{"formula": "orthorhombic niobium platinum germanide NbPtGe", "sg": "Pnma", "xc": "HSE06 hybrid DFT", "volume [Å³/atom]": 15.9}